With DFT (LDA), we obtain for Cu3Au-type Ni3In (+1% [110] uniaxial strain) a net magnetic moment μ of 0.15 μB per atom.

With r2SCAN+SOC, we obtain for Cs2MoOF5 in No. 107 a net magnetic moment μ of 0.11 μB per atom.